a-Al2O3 with a surface OH coverage of 7.2 per nm², reaction O-[C3H9Si]* + Hf(NMe2)4 → O-Hf(NMe2)3* + [C3H9Si]NMe2 (Hf(NMe2)4 = tetrakis(dimethylamido)hafnium) at a full inhibitor layer of (dimethylamino)trimethylsilane (bound by SiMe3(NMe2) + H* → SiC3H9* + C2H7N; 2.7 per nm²), 1.11 nm² supercell by optB88-vdW//r2SCAN+rVV10 (remark: not checked against measurements; one patch of a glass that a learned potential made; the slab has a lower form) => reaction energy with the products still adsorbed, referenced to the separated reactants -0.10 eV, net reaction energy with reactants and products at infinite separation -0.28 eV
decomposition of adsorbed Ru(C2H5)(CO) to adsorbed Ru(CO) and adsorbed C2H5 on the Ru(10-11) surface by r2SCAN+rVV10//rev-vdW-DF2 (remark: this method puts whole depositions too far uphill) => ΔEr (each adsorbed species calculated separately) -0.17 eV
loss of one H atom from adsorbed CH3C(C)O to the Mo(110) surface, leaving CH2C(C)O* and H* by RPBE//rev-vdW-DF2 (remark: not checked against measurements) => ΔEr (each adsorbed species calculated separately) -0.05 eV
conversion of Mo(NH2)I2* and H* to Mo(NH2)I* and HI* on the mixed Mo–N termination of β-Mo2N(001) by RPBE//rev-vdW-DF2 (remark: this method puts whole depositions too far uphill; the program warned about an electronic state) => ΔEr (each adsorbed species calculated separately) 1.61 eV
amorphous SiO2 with 4.1 OH per nm², reaction Ru(tmm)(CO)3 → Ru(tmm)(CO)2* + CO (Ru(tmm)(CO)3 = tricarbonyl(trimethylenemethane)ruthenium) at a full inhibitor layer of butanoic acid (bound by nPrCOOH + OH* → C4H7O2* + H2O; 3.4 per nm²), 1.45 nm² cell by ωB97M-V//r2SCAN+rVV10 (remark: not checked against measurements; one patch of a glass that a learned potential made; the separated products may be too high; the slab has a lower form) => net reaction energy with reactants and products at infinite separation 1.04 eV
TiN(111) fully covered by NH groups sitting where the next N atoms would be, reaction N-H* + MoCl5 → N-MoCl4* + HCl, 0.93 nm² supercell by RPBE//r2SCAN+rVV10 (remark: not checked against measurements) => reaction energy with the products still adsorbed, referenced to the separated reactants 0.85 eV, net reaction energy with reactants and products at infinite separation 0.53 eV, annealed-surface reaction energy, separated reactants to separated products -0.85 eV, E_des of the gaseous product -0.32 eV
bare Cu(111), reaction Ru(tmm)(CO)3 → Ru(tmm)(CO)2* + CO* (Ru(tmm)(CO)3 = tricarbonyl(trimethylenemethane)ruthenium) at a full inhibitor layer of methanesulfonic acid (bound by MeSO3H → CH3SO3* + ½ H2; 5.4 per nm²), 1.48 nm² cell by optB88-vdW//r2SCAN+rVV10 (remark: not checked against measurements; a surface atom is drawn up, over an unknown barrier; the inhibitors move aside, over an unknown barrier; the reference layer relaxed to a lower form) => reaction energy with the products still adsorbed, referenced to the separated reactants 0.79 eV
loss of one H atom from adsorbed RhHF5 to the Rh(111) surface, leaving RhF5* and H* by r2SCAN+rVV10//rev-vdW-DF2 (remark: this method puts whole depositions too far uphill; the slab's lower magnetic state isn't used) => ΔEr (each adsorbed species calculated separately) -0.87 eV